First-principles data

crystal	system	theory	remark	energy barrier from the adsorbed state [eV]	apparent activation barrier relative to the separated reactants [eV]	barrier for the reverse step, starting from the adsorbed products [eV]
α-cristobalite SiO2(101) with a single-silanol density of 4.9 × 10^14 cm⁻²	etch step (*O)3SiF + HF(g) + HF(g) → (*O)2SiF2 + *OH + HF(g) (HF breaking the Si-O back bond, with a second HF as the proton's relay), cell area 1.63 nm²	ωB97M-V//r2SCAN+rVV10	r2SCAN+rVV10 missed its lab check on barriers	1.52	0.38	0.63